formula & case & theory & remark & ¹⁷O quadrupolar coupling constant C_Q [MHz] \\
\hline
a-InGaZnO4 (low density, 5.53 g/cc) & O atom (bonded to 1 In, 1 Ga and 1 Zn; to 1 In, 1 Ga and 2 Zn without the defect; 2.23 Å from the defect) at an O vacancy holding one H (charge -1; as H on metal; the missing O was bonded to 3 In and 1 Ga; nearest metals Zn at 1.4 Å, In at 1.8 Å, In at 2.3 Å, Ga at 3.0 Å and Ga at 3.5 Å) & HSE06 on r2SCAN geometries & such values missed their lab check; a learned potential made the glass; metals trap two of the electrons, and in HSE06 such forms are almost never as stable as charge +1; includes a lasting rearrangement of the glass & 5.89 \\